First-principles data

GeSb3Se6 (R3, rhombohedral), (10-17) slab; r2SCAN+rVV10; specific surface energy: 0.3 J m-2
ordered MgTe0.8S0.2 (I-4, tetragonal), (3 1 2) slab; r2SCAN+rVV10; specific surface energy: 0.5 J m-2
Ag2GaTe3 (Imm2, orthorhombic), (1 1 0) slab; r2SCAN+rVV10; specific surface energy: 0.4 J m-2
Al3Li3Ni2 (P-62m, hexagonal), (20-21) slab; r²SCAN; specific surface energy: 1.2 J m-2
kilchoanite (tricalcium disilicate), (1 0 0) slab; r²SCAN; specific surface energy: 2.8 J m-2
BiLiSr (Pnma, orthorhombic), (2 1 0) slab; r²SCAN; specific surface energy: 0.6 J m-2
GePdZr (Pnma, orthorhombic), (1 0 1) slab; r²SCAN; specific surface energy: 2.0 J m-2
Sc3AgGa2 (P-3m1), (11-20) surface; r²SCAN; specific surface energy: 1.3 J m-2
LuBi2O4Cl (P4/mmm), (001) surface; r2SCAN+rVV10; specific surface energy: 0.6 J m-2
Nb8V (I4/mmm, tetragonal), (1 1 0) slab; r²SCAN; specific surface energy: 2.2 J m-2
BiSbTe3 (R-3m), (0001) surface; r2SCAN+rVV10; specific surface energy: 0.2 J m-2
keutschite (AgAsCu2S4), (1 0 2) slab; r²SCAN; specific surface energy: 0.4 J m-2
AlLa3S6 (Cmc21, orthorhombic), (2 2 1) slab; r2SCAN+rVV10; specific surface energy: 0.7 J m-2
BeCdP4Sn2 (I-4, tetragonal), (1 2 1) slab; r²SCAN; specific surface energy: 0.8 J m-2
Ge2Nd2Zn15 (R-3m, rhombohedral), (0001) slab; r²SCAN; specific surface energy: 1.1 J m-2
AgBaZn (P63/mmc, hexagonal), (0001) slab; r²SCAN; specific surface energy: 0.6 J m-2
N3Sc3Zr (C2/m, monoclinic), (0 0 1) slab; r²SCAN; specific surface energy: 1.9 J m-2
RhSiTi (Pnma, orthorhombic), (1 0 1) slab; r²SCAN; specific surface energy: 2.2 J m-2
zinc silicate (I-42d, tetragonal), (1 1 0) slab; r²SCAN; specific surface energy: 1.1 J m-2
BeCu2GeSe4 (I-42m, tetragonal), (0 0 1) slab; r²SCAN; specific surface energy: 0.5 J m-2
Cu2NiZn (P4/mmm, tetragonal), (0 0 1) slab, nonmagnetic calculation; r²SCAN; specific surface energy: 1.8 J m-2
Nb2WSi2 (P4/mbm), (111) surface; r²SCAN; specific surface energy: 2.2 J m-2
ruarsite (AsRuS), (0 1 0) slab; r2SCAN+rVV10; specific surface energy: 1.6 J m-2
Cu3RbSe2 (C2/m, monoclinic), (0 0 1) slab; r²SCAN; specific surface energy: 0.3 J m-2